With HSE06 (relaxed in HSE06) + transition-state theory with r2SCAN prefactors, we obtain for oxygen vacancy in amorphous In–Ga–O (In:Ga = 1:2) (180-atom supercell, sample 2) (remark: a learned potential made the glass; not checked against measurements; corrected for the glass's own relaxation) an activation energy of diffusion for the defect in the +2 charge state, 100–400 °C of 1.59 eV and a log₁₀(D₀ / cm² s⁻¹) for charge state +2, 100–400 °C of -1.1.

Calculations on an O vacancy in amorphous In-Ga-Zn oxide (In:Ga:Zn = 2:3:1) (mean over samples) with HSE06 + transition-state theory with r2SCAN prefactors (remark: a learned potential made the glass; not checked against measurements) yield an activation energy of diffusion for the defect in the +2 charge state, 100–400 °C of 1.52 eV.

With r2SCAN + transition-state theory, we obtain for interstitial H in non-crystalline In-Zn oxide of metal ratio In:Zn = 1:2 (156-atom supercell, sample 1) (remark: a learned potential made the glass; the activation energy is too high, to judge by measurements) an activation energy of diffusion for the defect in the +1 charge state, 100–400 °C of 1.14 eV and a log₁₀(D₀ / cm² s⁻¹) for charge state +1, 100–400 °C of -1.2.

Calculations on interstitial H in amorphous Ga-Zn oxide (Ga:Zn = 5:1) (174-atom sample no. 8) with r2SCAN + transition-state theory (remark: a learned potential made the glass; the activation energy is too high, to judge by measurements) yield an activation energy of diffusion for the defect in the +1 charge state, 100–400 °C of 1.22 eV and a log₁₀(D₀ / cm² s⁻¹) for charge state +1, 100–400 °C of -0.9.

With HSE06 (relaxed in HSE06) + transition-state theory with r2SCAN prefactors, we obtain for interstitial H in a-InGaZnO4 cooled at a rate of 3 K ps⁻¹ (168-atom supercell, sample 2) (remark: a learned potential made the glass; the activation energy is too high, to judge by measurements) an activation energy of diffusion for the defect in the +1 charge state, 100–400 °C of 1.32 eV and a log₁₀(D₀ / cm² s⁻¹) for charge state +1, 100–400 °C of -0.7.

Calculations on interstitial H in amorphous In-Ga-Zn oxide (In:Ga:Zn = 3:1:1) (168-atom sample no. 8) with HSE06 + transition-state theory with r2SCAN prefactors (remark: a learned potential made the glass; the activation energy is too high, to judge by measurements) yield an activation energy of diffusion for the defect in the +1 charge state, 100–400 °C of 1.48 eV and a log₁₀(D₀ / cm² s⁻¹) for charge state +1, 100–400 °C of -0.4.

Calculations on interstitial H in non-crystalline In-Ga oxide of metal ratio In:Ga = 3:1 (180-atom supercell, sample 6) with DD-PBE0 + transition-state theory with r2SCAN prefactors (remark: a learned potential made the glass; the activation energy is too high, to judge by measurements) yield an activation energy of diffusion for the defect in the +1 charge state, 100–400 °C of 0.92 eV and a log₁₀(D₀ / cm² s⁻¹) for charge state +1, 100–400 °C of -2.7.

With HISS + transition-state theory with r2SCAN prefactors, we obtain for interstitial H in amorphous In-Ga-Zn oxide (In:Ga:Zn = 2:1:2) (161-atom sample no. 4) (remark: a learned potential made the glass; the activation energy is too high, to judge by measurements; corrected for the glass's own relaxation) an activation energy of diffusion for the defect in the +1 charge state, 100–400 °C of 1.33 eV and a log₁₀(D₀ / cm² s⁻¹) for charge state +1, 100–400 °C of -0.5.

With HISS + transition-state theory with r2SCAN prefactors, we obtain for interstitial H in amorphous In-Ga-Zn oxide (In:Ga:Zn = 3:2:1) (174-atom sample no. 6) (remark: a learned potential made the glass; the activation energy is too high, to judge by measurements) an activation energy of diffusion for the defect in the +1 charge state, 100–400 °C of 1.46 eV and a log₁₀(D₀ / cm² s⁻¹) for charge state +1, 100–400 °C of -1.0.

Calculations on O-vacancy defect in a-In-Ga-Zn-O of metal composition In:Ga:Zn = 2:1:1 (atomic) (171-atom supercell, sample 6) with HSE06 (relaxed in HSE06) + transition-state theory with r2SCAN prefactors (remark: a learned potential made the glass; not checked against measurements) yield an activation energy of diffusion for the defect in the +2 charge state, 100–400 °C of 1.10 eV and a log₁₀(D₀ / cm² s⁻¹) for charge state +2, 100–400 °C of -2.5.

Calculations on oxygen vacancy in amorphous Ga–Zn–O (Ga:Zn = 1:1) (162-atom supercell, sample 3) with HISS + transition-state theory with r2SCAN prefactors (remark: a learned potential made the glass; not checked against measurements) yield an activation energy of diffusion for the defect in the +2 charge state, 100–400 °C of 1.76 eV and a log₁₀(D₀ / cm² s⁻¹) for charge state +2, 100–400 °C of 0.5.

With HSE06 (relaxed in HSE06) + transition-state theory with r2SCAN prefactors, we obtain for interstitial H in non-crystalline In-Zn oxide of metal ratio In:Zn = 1:5 (sample mean) (remark: a learned potential made the glass; the activation energy is too high, to judge by measurements) an activation energy of diffusion for the defect in the +1 charge state, 100–400 °C of 1.13 eV.

With DD-PBE0 + transition-state theory with r2SCAN prefactors, we obtain for interstitial hydrogen in amorphous indium gallium zinc oxide (In:Ga:Zn = 5:1:6) (sample mean) (remark: a learned potential made the glass; the activation energy is too high, to judge by measurements) an activation energy of diffusion for the defect in the +1 charge state, 100–400 °C of 1.07 eV.

Calculations on oxygen vacancy in amorphous Ga–Zn–O (Ga:Zn = 2:1) (168-atom supercell, sample 5) with HSE06 (relaxed in HSE06) + transition-state theory with r2SCAN prefactors (remark: a learned potential made the glass; not checked against measurements; a lower path may be missing) yield an activation energy of diffusion for the defect in the +2 charge state, 100–400 °C of 1.35 eV and a log₁₀(D₀ / cm² s⁻¹) for charge state +2, 100–400 °C of -3.0.

With HSE06 + transition-state theory with r2SCAN prefactors, we obtain for interstitial H in non-crystalline Ga-Zn oxide of metal ratio Ga:Zn = 1:2 (156-atom supercell, sample 7) (remark: a learned potential made the glass; the activation energy is too high, to judge by measurements) an activation energy of diffusion for the defect in the +1 charge state, 100–400 °C of 1.45 eV and a log₁₀(D₀ / cm² s⁻¹) for charge state +1, 100–400 °C of -1.1.

Calculations on interstitial H in non-crystalline Ga-Zn oxide of metal ratio Ga:Zn = 1:5 (sample mean) with DD-PBE0 + transition-state theory with r2SCAN prefactors (remark: a learned potential made the glass; the activation energy is too high, to judge by measurements) yield an activation energy of diffusion for the defect in the +1 charge state, 100–400 °C of 1.27 eV.

Calculations on O-vacancy defect in a-In-Ga-Zn-O of metal composition In:Ga:Zn = 1:3:6 (atomic) (154-atom supercell, sample 8) with HISS + transition-state theory with r2SCAN prefactors (remark: a learned potential made the glass; not checked against measurements) yield an activation energy of diffusion for the defect in the +2 charge state, 100–400 °C of 1.15 eV and a log₁₀(D₀ / cm² s⁻¹) for charge state +2, 100–400 °C of -1.4.

With HSE06 (relaxed in HSE06) + transition-state theory with r2SCAN prefactors, we obtain for interstitial H in non-crystalline In-Ga oxide of metal ratio In:Ga = 1:1 (180-atom supercell, sample 4) (remark: a learned potential made the glass; the activation energy is too high, to judge by measurements; the highest saddle's energy is only estimated) an activation energy of diffusion for the defect in the +1 charge state, 100–400 °C of 1.28 eV and a log₁₀(D₀ / cm² s⁻¹) for charge state +1, 100–400 °C of -1.2.

With HSE06 + transition-state theory with r2SCAN prefactors, we obtain for interstitial hydrogen in amorphous indium gallium zinc oxide (In:Ga:Zn = 1:2:1) (171-atom supercell, sample 1) (remark: a learned potential made the glass; the activation energy is too high, to judge by measurements) an activation energy of diffusion for the defect in the +1 charge state, 100–400 °C of 1.35 eV and a log₁₀(D₀ / cm² s⁻¹) for charge state +1, 100–400 °C of -0.9.

Calculations on oxygen vacancy in amorphous In–Zn–O (In:Zn = 2:1) (168-atom supercell, sample 8) with HISS + transition-state theory with r2SCAN prefactors (remark: a learned potential made the glass; not checked against measurements; the highest saddle's energy is only estimated; corrected for the glass's own relaxation) yield an activation energy of diffusion for the defect in the +2 charge state, 100–400 °C of 1.38 eV and a log₁₀(D₀ / cm² s⁻¹) for charge state +2, 100–400 °C of -0.9.

Calculations on oxygen vacancy in amorphous In–Ga–O (In:Ga = 2:1) (180-atom supercell, sample 6) with r2SCAN + transition-state theory (remark: a learned potential made the glass; not checked against measurements; corrected for the glass's own relaxation) yield an activation energy of diffusion for the defect in the +2 charge state, 100–400 °C of 1.73 eV and a log₁₀(D₀ / cm² s⁻¹) for charge state +2, 100–400 °C of -0.9.

With HISS + transition-state theory with r2SCAN prefactors, we obtain for O-vacancy defect in a-In-Ga-Zn-O of metal composition In:Ga:Zn = 5:1:3 (atomic) (168-atom supercell, sample 1) (remark: a learned potential made the glass; not checked against measurements; a lower path may be missing) an activation energy of diffusion for the defect in the +2 charge state, 100–400 °C of 1.28 eV and a log₁₀(D₀ / cm² s⁻¹) for charge state +2, 100–400 °C of -2.9.

Calculations on interstitial hydrogen in amorphous indium gallium zinc oxide (In:Ga:Zn = 1:3:2) (168-atom supercell, sample 8) with r2SCAN + transition-state theory (remark: a learned potential made the glass; the activation energy is too high, to judge by measurements) yield an activation energy of diffusion for the defect in the +1 charge state, 100–400 °C of 1.15 eV and a log₁₀(D₀ / cm² s⁻¹) for charge state +1, 100–400 °C of -1.5.

With r2SCAN + transition-state theory, we obtain for interstitial hydrogen in amorphous indium gallium zinc oxide (In:Ga:Zn = 10:1:1) (177-atom supercell, sample 4) (remark: a learned potential made the glass; the activation energy is too high, to judge by measurements) an activation energy of diffusion for the defect in the +1 charge state, 100–400 °C of 1.34 eV and a log₁₀(D₀ / cm² s⁻¹) for charge state +1, 100–400 °C of -2.1.